Computed values

| crystal | system | theory | remark | electron optical mass [m_0] | plasma energy Ep without background dielectric screening [eV] |
|---|---|---|---|---|---|
| diamond (Fd-3m) with As on 1.56% of the C sites (2.8×10²¹ cm⁻³) | periodic array of neutral dopants, at the undoped r2SCAN lattice, no spin-orbit coupling | r2SCAN | the same calculation in HSE06 missed its lab check | 0.463 | 2.87 |
| InGaZnO4 (R3m) with Ta on 4% of the In sites (4.9×10²⁰ cm⁻³) | crystal with Ga and Zn in separate layers, periodic array of neutral dopants, at the undoped r2SCAN lattice, no spin-orbit coupling | r2SCAN | the same calculation in HSE06 missed its lab check | 0.510 | 1.63 |
| InSb (F-43m) with Se on 1.56% of the Sb sites (2.3×10²⁰ cm⁻³) | periodic array of neutral dopants, at the undoped r2SCAN+rVV10 lattice, no spin-orbit coupling | TASK on r2SCAN geometries | the same calculation in HSE06 missed its lab check; the sampled k-points may miss some valleys | 0.179 | 1.32 |